{"formula": "dry ice (carbon dioxide)", "case": "pressure: 1 GPa", "xc": "HSE06+D3", "lattice constant a [Å]": 5.486, "density [g/cm³]": 1.770, "mean distance to the nearest neighbour [Å]": 1.161, "shortest distance from O to its first shell of neighbours [Å]": 1.161, "longest distance from O to its first shell of neighbours [Å]": 1.161, "change in volume [%]": -9.962, "experimental value": "CO2 (C2 type, Pa-3) at ambient pressure: a = 5.63 Å; CO2 (dry ice, Pa-3) at ambient pressure: density = 1560 kg/m³"}
{"formula": "Cu4PbGeS4Se2", "sg": "Cm, monoclinic", "xc": "r2SCAN meta-GGA", "volume [Å³/atom]": 21}
{"formula": "Ti2Pt2InSb", "sg": "I-42d, tetragonal", "xc": "r2SCAN meta-GGA", "formation energy [eV/atom]": -0.9}
{"formula": "PbAuBiSe3", "sg": "P21/m, monoclinic", "xc": "TM", "remark": "doubtful: it includes the strain energy of another functional's geometry", "formation energy [eV/atom]": -0.3}
{"formula": "Ag7Al", "sg": "Pmmm, orthorhombic", "xc": "PET-OMAD-S (machine-learned potential)", "shear modulus (Hill average) [GPa]": 37.13, "Young's modulus (Hill average) [GPa]": 100.3, "Poisson's ratio (Hill average)": 0.351, "longitudinal speed of sound in a polycrystal [km/s]": 4.044, "transverse speed of sound in a polycrystal [km/s]": 1.940, "elastic Debye temperature [K]": 255.3}
{"formula": "Ge2Bi2Te5", "case": "2D slab", "xc": "HSE12s", "computed band gap [eV]": 1.2}
{"formula": "Pb2Cr3As2O2", "sg": "I-4m2, tetragonal", "xc": "r2SCAN meta-GGA", "computed band gap [eV]": 0.0}
{"formula": "MoCoCu2", "sg": "P4/mmm, tetragonal", "xc": "MACE-MPA-0 (machine-learned potential)", "bulk modulus [GPa]": 190}
{"formula": "VRuGa", "sg": "P63/mmc, hexagonal", "xc": "r2SCAN meta-GGA", "volume [Å³/atom]": 14}
{"formula": "SrCuCrS3", "sg": "Cmcm, orthorhombic", "case": "120° spin-spiral state", "xc": "HSE06 hybrid DFT", "net magnetic moment [μB/atom]": 0.0}
{"formula": "C6H4INO2", "sg": "P-1, triclinic", "case": "pressure: 1.5 GPa", "xc": "r2SCAN+D3(BJ)", "mean electron effective mass [m_e]": 2.82}
{"formula": "RePtS3Se", "sg": "P3m1, trigonal", "xc": "rVV10", "lowest optical phonon at the zone centre (negative if imaginary) [cm⁻¹]": 31.95}
{"formula": "CuSnBi", "sg": "P-43m", "xc": "r2SCAN meta-GGA", "volume [Å³/atom]": 24}
{"formula": "LaCoGe", "sg": "P4/nmm, tetragonal", "case": "-2.25% (001) biaxial strain, out-of-plane dimension fixed", "xc": "rVV10", "remark": "doubtful", "energy relative to the unstrained cell [meV/atom]": 12.36}
{"formula": "ordered In0.75Ga0.25P0.75As0.25", "sg": "Cm, monoclinic", "case": "cell parameters taken from In3GaP3Sb", "xc": "r2SCAN meta-GGA", "onset of strong absorption (10 per μm) [eV]": 1.975, "reflectance at 589 nm [%]": 37.01, "refractive index at 589 nm": 3.991, "extinction coefficient at 589 nm": 0.660, "refractive index at 193 nm": 1.243, "extinction coefficient at 193 nm": 2.496}
{"formula": "InGa6Sb5As2", "sg": "R3m", "case": "-3% biaxial strain in the (0001) plane", "xc": "DFT (PBEsol)", "computed band gap [eV]": 0.0}